DFT results

compound & symmetry & case & functional & remark & result \\
\hline
Ta2HfSi2C5 & P3m1, trigonal & - & DFT (PBEsol) & - & frequency of the lowest Γ-point optical mode (negative values denote imaginary frequencies) 41.10 cm-1 \\
ordered ZnS0.5Se0.5 & I-42d, tetragonal & - & DFT (r2SCAN) & - & atomic volume 21.1 Å^3/atom \\
Cs2NaInBr4 & P2/m, monoclinic & - & DFT (r2SCAN) & - & crystallographic density Dx 3.797 g cm⁻³; avg. NN distance rNN 3.273 Å; unit cell dimension a 8.357 Å; cell length b 4.785 Å; unit-cell edge length c 8.362 Å; β (conventional cell) 108.9 degrees \\
InGaBP3 & P3m1 & -3% uniaxial strain along [0001], other dimensions held & WC & doubtful: the gap is so narrow that the bands may be crossed or inverted & calculated band gap 0.14 eV \\
AuGaTe2 & P1, triclinic & ε_biax = -1% in the (001) plane & r²SCAN+D3(BJ) & - & unit cell dimension a 4.295 Å; cell length b 7.423 Å; unit-cell edge length c 8.203 Å; crystallographic density Dx 7.453 g cm⁻³; avg. NN distance rNN 2.573 Å; shortest Au–neighbor distance in the first coordination shell 2.499 Å \\
SeAsPO6F2 & P3, trigonal & - & RS-DDH & - & calculated band gap 5.26 eV \\
NiAs-type SnCu & - & under +4.5% shear between [0001] and [11-20] & DFT (PBEsol) & - & N(E) within ~0.2 eV of EF 0.334 states/eV per atom; mean magnitude of the group velocity on the Fermi surface 11.33 10⁵ m/s; total energy per atom referenced to zero strain 6.262 meV atom⁻¹; τ_shear 2.467 GPa \\
YCoAl2 & Cmcm, orthorhombic & [100] axis strained uniaxially by +0.5% & PET-OMat-S (machine-learned potential) & - & atomic volume 17.7 Å^3/atom \\
Cd3Zn4Se7 & R3, rhombohedral & - & DFT (PBEsol) & - & bulk elastic modulus 59 GPa \\
TaIrSi & F-43m & -1.5% uniaxial strain along [111] & DFT (r2SCAN) & without LO-TO splitting & ω_max(Γ) 302 cm-1 \\
KLiCu2Br4 & I222, orthorhombic & uniaxial strain ∥ [010]: +1%, transverse dimensions constant & hybrid DFT (HSE06) & - & calculated smallest direct gap 4.290 eV \\
HfTiAu2 & P4mm & -2.25% biaxial strain in the (001) plane, other dimensions held & r²SCAN+D3(BJ)-ATM & - & N(E) within ~0.2 eV of EF 0.463 states/eV per atom; mean magnitude of the group velocity on the Fermi surface 4.777 10⁵ m/s; total energy per atom referenced to zero strain 20.84 meV atom⁻¹; direction-averaged in-plane stress σip (positive for tension) -8.722 GPa \\